Calculations on the reaction [C2H3O2]* + AlMe3 → Me* + [C2H3O2]AlMe2* (AlMe3 = trimethylaluminium) at a full inhibitor layer of acetic acid (bound by AcOH → C2H3O2* + ½ H2; 7.4 per nm²) on bare W(110) slab (A = 1.48 nm² per cell) with rev-vdW-DF2//r2SCAN+rVV10 (remark: not checked against measurements) yield a reaction energy to the adsorbed products, relative to the separated reactants of 0.80 eV.

With PBE0-D3(BJ), we obtain for the gas-phase reaction ScCp2(SiH3) → ScCp2 + SiH3 (remark: not checked against measurements) a bond dissociation enthalpy at 298 K of 237.5 kJ/mol and a reaction entropy change at 298 K, 1 bar of 154 J/(mol K).

Calculations on MoCl5 adsorbed on a full inhibitor layer of 3-hexyne (bound by hexyne → C6H9* + ½ H2; 3.4 per nm²) on bare Co(0001) slab (A = 1.47 nm² per cell) with r2SCAN+rVV10 (remark: the adsorbed precursor is ionized, so this holds only at about one per cell) yield a smallest separation between an Cl atom of the molecule and an H atom of an inhibitor of 2.62 Å, a Mo height of the precursor above the pristine layer's top heavy atom of 2.1 Å and a Q$_{Bader}$(adsorbate) of -0.80 e.

With ωB97X-D3(BJ), we obtain for the transition state for gas-phase ligand exchange between RuF5 and Si2H6 to give RuHF4 and SiH3SiH2F (quartet path) a distance between the Ru and F atoms of the bond being broken of 1.95 Å, a Mayer bond index of the breaking Ru···F bond of 0.49, a distance between the Si and H atoms of the bond being broken of 1.74 Å, a Mayer bond index of the breaking Si···H bond of 0.37, a r_Ru–H (forming bond) of 1.70 Å and a BO_Mayer(Ru–H) of the forming bond of 0.55.

With LAK on r2SCAN geometries, we obtain for a Zn atom (bonded to 4 O at 1.95 to 2.09 Å) in amorphous 3:1:1 indium-gallium-zinc oxide (melt-quench model no. 4, without defects) (remark: such values missed their lab check; a learned potential made the glass) a ⁶⁷Zn quadrupolar coupling constant C_Q of 20.3 MHz.

With r2SCAN, we obtain for an ordered alloy with P substituting for 1 of 4 As atoms in GaAs (gallium arsenide) (F$\bar{4}$3m) (Ga$_{4}$As$_{3}$P (P$\bar{4}$3m), uncharged cell, stretched in the [111] direction with all other strains free to relax) a length of the most stretched Ga–P bond at 0% tensile strain of 2.389 Å, a length of the most stretched Ga–P bond at 1% tensile strain of 2.404 Å, a length of the most stretched Ga–P bond at 2.5% tensile strain of 2.429 Å, a length of the most stretched Ga–P bond at 5% tensile strain of 2.473 Å, a length of the most stretched Ga–P bond at 7.5% tensile strain of 2.527 Å and a length of the most stretched Ga–P bond at 10% tensile strain of 2.587 Å.

Calculations on an O atom (bonded to 2 In and 1 Ga; 3.96 Å from the defect) at an O vacancy (charge +2; the missing O was bonded to 1 In, 1 Ga and 1 Zn; nearest metals Zn at 2.2 Å, Ga at 3.0 Å, Zn at 3.4 Å, In at 3.4 Å and Zn at 3.4 Å) in InGaZnO$_{4}$ (amorphous, low density, 5.24 g/cm³) with LAK on r2SCAN geometries (remark: such values missed their lab check; a learned potential made the glass; the structure isn't a minimum in HSE06; includes a lasting rearrangement of the glass) yield a C_Q(¹⁷O) of 4.67 MHz.

With ωB97M-V//r2SCAN+rVV10, we obtain for the reaction O-H* + HfI4 → O-HfI3* + HI at a full inhibitor layer of trimethoxy(propyl)silane (bound by Si(nPr)(OMe)3 + H* → SiC5H13O2* + CH4O; 2.8 per nm²), less one molecule per cell, on OH-terminated amorphous SiO$_{2}$ (4.1 OH nm⁻²) (A = 1.45 nm² per cell) (remark: not checked against measurements; one patch of a glass that a learned potential made; the slab has a lower form) an energy of the transition state with respect to the separated reactants of -0.92 eV, a surface reaction barrier starting from the adsorbed state of 0.75 eV, a TS energy on the inhibited surface relative to that on the uninhibited surface, each at its best site of -0.09 eV, a reaction energy to the adsorbed products, relative to the separated reactants of -1.37 eV and an E(separated products) − E(separated reactants) of -1.10 eV.

Calculations on a surface N atom (bonded to H and Si, and to Si of the adsorbate; donating an H bond to N; level with the adsorbate-free surface's top heavy atom) beside the adsorbed product of the step N-H* + SiH2(NHtBu)2 → N-SiH2(NHtBu)* + tBuNH2 on (0001)-oriented β-Si$_{3}$N$_{4}$ with surface concentrations of 6.0 × 10¹⁴ NH$_{2}$/cm² and 6.0 × 10¹⁴ NH/cm² (coverage = 0.67/nm2) with HSE06 ΔSCF on r2SCAN+rVV10 geometries (remark: its lab check passed, but had no case like this; the product may have lower forms) yield a N 1s core ionization energy (relative to the vacuum level of the surface with no adsorbate, calibrated using one experimental peak) of 401.40 eV and a N 1s chemical shift referenced to the substrate's own N 1s line of 0.97 eV.

Calculations on the abstraction reaction MoOF$_{4}$ + CH$_{3}$ → MoOF$_{3}$ + CH$_{3}$F in the gas phase with transition-state theory with Eckart tunneling on ωB97M-V//ωB97X-D3(BJ) (remark: not checked against measurements) yield a log10(k$_{∞}$/k$_{coll}$) at 100 °C of -9.0, a log10(k$_{∞}$/k$_{coll}$) at 200 °C of -7.8, a log10(k$_{∞}$/k$_{coll}$) at 300 °C of -6.9 and a log10(k$_{∞}$/k$_{coll}$) at 400 °C of -6.4.

With harmonic transition-state theory on RPBE//rev-vdW-DF2, we obtain for the conversion of adsorbed MoO(NH)Cl to adsorbed MoO(HCl)N on Mo/N-terminated β-Mo$_{2}$N(001) a base-10 logarithm of the forward reaction rate constant in s⁻¹ at 200 °C of -11.4, a base-10 logarithm of the forward reaction rate constant in s⁻¹ at 300 °C of -6.9, a base-10 logarithm of the forward reaction rate constant in s⁻¹ at 400 °C of -3.8 and a lg(k$_{rev}$/s⁻¹) at 300 °C of 8.9.

Calculations on the gas-phase dissociative ionization e⁻ + Ni(EtCp)F → NiF + EtCp⁺ + 2 e⁻ with PBE0-D3(BJ)//ωB97X-D3(BJ) (remark: not checked against measurements; a ground state's spin is unsure) yield a thermochemical threshold at 0 K of 11.47 eV.